Computed values

When LuPdGe [P6_3mc] is calculated with r2SCAN (remark: doubtful: it includes the strain energy of another functional's geometry), the ΔHf is -0.95 eV/atom.

When CaGaSiH [P3m1] is calculated with PBEsol (remark: doubtful: the gap is so narrow that the bands may be crossed or inverted), the calculated direct band gap is 1.181 eV.